Calculated properties

interstitial Cl at the SiO₂/Si(001) interface, graded model, 1.69×10¹⁴ per cm²; HSE06 (remark: another sort of site lies lower; energies inside the insulator are largely the cost of charging the slab; a lone dopant may differ; an idealized interface; this method failed its lab check); energy relative to the main interface site (as an interstitial, in the interior of Si) 2.28 eV; energy relative to the main interface site (in place of O, in the interface) -0.19 eV; energy relative to the main interface site (as an interstitial, in the interface) 0.00 eV
t-HfO₂(001) (distorted by relaxation) deposited on cubic HfN(100); r²SCAN+rVV10 (remark: this method missed its lab check); electronic permittivity of the film along the normal 4.62